Simulation summary

Compound, Symmetry, Case, Theory, Result
BaPtAu4, P-6m2, neutral Pt vacancy, r²SCAN, net magnetic moment of the vacancy supercell relative to the pristine supercell 0.00 μB
SrNb₆O₁₆, Cm, -, r²SCAN, incompressibility 150 GPa
KC₆, P6₃/mmc, (0001) surface plane, r2SCAN+rVV10, γ_surf 0.3 J/m2
InNbBO3N, P3, -, r²SCAN, incompressibility 40 GPa
PbFe₇(SO₄)₈(OH)₇·H₂O, P1, -, r2SCAN+U+rVV10, E_form -1.5 eV atom⁻¹
Ni₁₂Cu₄Zn₆PbBi₂, P4/mmm, -, r²SCAN, net magnetization 0.0 μB/atom
Cu₂MgTiTe₄, P-42m, -, r2SCAN+rVV10, G 15 GPa; Young's modulus (Y) 39 GPa
GdAlTiO₅, P-1, -, r2SCAN+U, E_form -3.5 eV atom⁻¹
In₄SnSe₄, I-4, -, r2SCAN+rVV10, G 15 GPa; Young's modulus (Y) 37 GPa
MgGa2SeS3, Pnma, P on S's site, "the study of a defect (r2SCAN, against HSE06's band edges)", defect formation energy at mid-gap under the most favorable growth conditions 1.12 eV
ordered Hf₀.₂₅Ti₀.₇₅O₂, C222, -, r2SCAN+rVV10, G 54 GPa; Young's modulus (Y) 150 GPa
Li₆AcSb₃, R-3m, -, r²SCAN, E_form -0.9 eV atom⁻¹